Computed values

Ti3ReRh2 [P4/mmm]
functional: r2SCAN
incompressibility: 217 GPa

InS [P63/mmc, hexagonal]
functional: r²SCAN+rVV10
incompressibility: 32 GPa

Ho5Tl2Ga(101) surface [I4/mcm, tetragonal]
functional: r2SCAN
E_surf: 1.09 J/m2

Ca2GdRuO6 [C2/m, monoclinic]
functional: r²SCAN+rVV10
D_calc: 5.54 g/cm^3
signed distance to the hull of all other phases (positive above): 54 meV/atom
E_coh per atom: 5.94 eV/atom

Pb2Y2O7 [Fd-3m, cubic]
functional: the study of doping limits (r²SCAN, against HSE06's band edges)
depth of the n-type pinning level below the bottom of the conduction band: 0.28 eV
p-type doping limit relative to the valence band maximum: 0.92 eV

Cs3As2Br9 [P-3m1, trigonal]
functional: HSE06
computed smallest direct band-gap energy E_g,dir: 2.55 eV
computed band gap with SOC: 2.50 eV

Nb5ZnSb2 [I4/mcm]
functional: r2SCAN
magnetic moment per atom: 0.00 Bohr magnetons per atom

CaRh4Ge6 [I-42m]
functional: r2SCAN
volume per atom: 17.5 Å³ per atom